Relaxed structures from a DFT study of the aqueous cleavage of the Si-O bond of Si(OSiH3)(OH)F-OSiH3 (a cluster model of SiO2) by HF with HCl; 3 further explicit waters, its parts already together

They can include metastable forms and fragments. Learned potentials proposed many of the starting structures.

The reactants' complex (1 Cl, 2 F, 15 H, 6 O and 3 Si atoms, singlet), relaxed in B3LYP-D4 in a continuum of water:
27
pbc="F F F"
O 1.208 -0.762 0.935
Si 0.634 -1.784 -0.198
F 1.344 -3.198 0.071
O -0.941 -2.015 0.01
Si -2.485 -1.982 -0.582
O 0.984 -1.307 -1.682
Si 1.691 -0.575 -2.98
F -2.217 1.015 1.051
Cl 2.047 1.94 -0.094
O 0.976 2.496 2.808
O -0.965 1.794 -0.818
O -0.37 0.367 2.712
H 1.699 2.48 3.457
H -3.411 -1.88 0.565
H -2.736 -3.239 -1.324
H -2.643 -0.825 -1.493
H 1.582 -1.503 -4.129
H 0.967 0.68 -3.279
H 3.115 -0.299 -2.688
H -1.054 1.189 -1.572
H 1.588 0.109 0.615
H 0.172 1.255 2.839
H 1.415 2.446 1.923
H -1.662 1.347 0.215
H 0.007 1.84 -0.613
H 0.217 -0.194 2.116
H -1.162 0.605 2.138

The products' complex (1 Cl, 2 F, 15 H, 6 O and 3 Si atoms, singlet), relaxed in B3LYP-D4 in a continuum of water:
27
pbc="F F F"
O -1.166 0.609 -1.543
Si -1.758 -0.865 -1.263
F -0.646 -1.967 -1.579
O -2.343 -1.098 0.193
Si -3.023 -0.817 1.675
O 0.927 -0.545 0.881
Si 0.965 -1.929 1.807
F -2.884 -1.153 -2.359
Cl -0.684 2.06 1.063
O 2.249 2.887 0.264
O 2.576 0.573 -0.783
O 1.252 0.764 -2.956
H -0.988 1.19 -0.747
H -3.891 -1.976 1.983
H -1.948 -0.708 2.682
H -3.824 0.424 1.622
H -0.245 -2.751 1.581
H 2.167 -2.666 1.359
H 1.065 -1.584 3.245
H 2.09 0.605 -1.694
H 0.337 0.735 -2.597
H 2.255 3.62 -0.372
H 1.305 2.783 0.534
H 1.983 0.036 -0.16
H 2.53 1.531 -0.407
H 1.322 -0.001 -3.55
H 0.377 0.246 1.121

An intermediate (1 Cl, 2 F, 15 H, 6 O and 3 Si atoms, singlet), relaxed in B3LYP-D4 in a continuum of water:
27
pbc="F F F"
O 1.051 1.236 1.107
Si 0.959 -0.423 0.796
F 2.65 -0.48 0.559
O 0.693 -0.917 -0.798
Si 1.743 -1.745 -1.804
O 1.066 -1.57 1.983
Si -0.014 -2.363 2.944
F -0.744 -0.296 1.033
Cl 0.2 2.905 -2.84
O -2.565 1.25 -0.113
O -1.17 0.372 -2.121
O -0.55 2.918 0.059
H 1.954 1.591 1.077
H 2.317 -2.91 -1.096
H 0.912 -2.204 -2.941
H 2.817 -0.86 -2.309
H -0.72 -1.424 3.85
H -1.009 -3.107 2.134
H 0.764 -3.327 3.759
H -1.861 0.686 -1.447
H -0.258 2.998 -0.911
H -2.209 0.602 0.532
H -3.521 1.33 0.031
H -0.686 1.213 -2.443
H -0.489 -0.171 -1.595
H -1.437 2.439 0.038
H 0.108 2.258 0.515

An intermediate (1 Cl, 2 F, 15 H, 6 O and 3 Si atoms, singlet), relaxed in B3LYP-D4 in a continuum of water:
27
pbc="F F F"
O -0.788 1.106 1.369
Si -1.38 -0.414 1.02
F -2.982 0.079 1.137
O -1.53 -0.996 -0.508
Si -2.62 -1.013 -1.751
O 0.404 -0.953 0.895
Si 1.066 -1.893 -0.355
F -1.543 -1.441 2.268
Cl 3.739 1.466 0.827
O 0.44 1.657 -2.465
O 1.037 2.266 -0.051
O 2.027 -0.291 2.686
H 0.554 0.71 -2.648
H -3.827 -1.783 -1.371
H -1.946 -1.664 -2.896
H -3 0.374 -2.112
H 0.321 -3.159 -0.48
H 1.083 -1.139 -1.622
H 2.449 -2.15 0.101
H 0.362 1.799 0.547
H -1.466 1.766 1.585
H -0.503 1.831 -2.617
H 1.609 0.252 3.374
H 0.829 1.993 -1.021
H 1.976 1.959 0.208
H 1.048 -0.681 1.681
H 2.642 0.32 2.2
